## VSeTe, 2D sheet, +3% uniaxial strain along a shortest lattice vector, other dimensions held
PBE results
remark: doubtful: the gap is so narrow that the bands may be inverted
hole effective mass (harmonic mean over directions): 0.907 mₑ

## AlInCu2O4 [P-3m1], +1.6% biaxial strain in the (0001) plane
PBEsol results
remark: doubtful
hole effective mass (harmonic mean over directions): 2.946 mₑ